DFT results

SbTa on top of amorphous HfSiO₄ by r2SCAN (remark: a learned potential made the glass) => vacuum work function of the electrode cleaved from the insulator 4.52 eV, unrelaxed work of separation 0.163 J m⁻²
Ba₃Ni on top of amorphous ZrO₂ by r2SCAN (remark: a learned potential made the glass) => vacuum work function of the electrode cleaved from the insulator 2.34 eV